First-principles data

compound; functional; remark; result
a-Si₂₉.₆Y₂.₇B₁.₇O₆₅.₉; r2SCAN+rVV10; a learned potential made the glass; "density (d) 2.464 g cm⁻³; Young's modulus of elasticity 63.634 GPa; mean coordination of the cations 4.044; mean nearest-neighbour bond distance 1.675 Å; formation energy -2.993 eV atom⁻¹"
a-Si₁₈B₈.₃P₅.₉Zn₂.₄O₆₅.₅; r2SCAN+rVV10; a learned potential made the glass; "density (d) 2.343 g cm⁻³; Young's modulus of elasticity 48.766 GPa; mean coordination of the cations 3.767; mean nearest-neighbour bond distance 1.576 Å; formation energy -2.659 eV atom⁻¹"
amorphous Si83Zr17 oxynitride with 70% N; r2SCAN+rVV10; a learned potential made the glass; "density (d) 3.455 g cm⁻³; Young's modulus of elasticity 190.329 GPa; mean coordination of the cations 4.324; mean nearest-neighbour bond distance 1.823 Å; formation energy -1.672 eV atom⁻¹"
a-MoTiN (atomic ratio Mo:Ti:N = 58:9:33); r2SCAN; a learned potential made the glass; "density (d) 8.430 g cm⁻³; average coordination number Z 10.053; mean nearest-neighbour bond distance 2.623 Å; formation energy -0.309 eV atom⁻¹"